First-principles data

When tetragonal BaSr₂InO (P4/mmm, No. 123) is calculated with MACE-MPA-0 (machine-learned potential), the atomic volume is 30 Å³/atom.

We ran GLLB-SC on monoclinic SrCa₂PbTeSe₃ (Pm, No. 6) (remark: doubtful) and found that its harmonic average of the effective mass of holes over crystal directions is 1.228 m_e.

We ran MS-B86bl on Sc2C (Pnnm) and found that its atomic volume is 17 Å³/atom.

We ran LDA (VWN) on hexagonal YMgGa (P6₃mc, No. 186) (at a pressure of 4 GPa) and found that its electronic DOS in a window of about ±0.2 eV centered on the Fermi energy is 0.447 states/eV per atom.